Computed values

Within PET-MAD-S 1.6 (machine-learned potential), PtKCsC2 (No. 156) (remark: doubtful: the cell and its end members may not have kept one structure) is found to have an energy of mixing from Cs2PtC2 and K2PtC2 in the P-3m1 structure of 27.09 meV/atom.